First-principles data

cinnabar (HgS) (P3$_2$21) / HSE06 with spin-orbit coupling / excess of the least direct gap over the band gap with spin-orbit coupling in HSE06: 0.08 eV / valley splitting of the valence edge in HSE06: 0.000 meV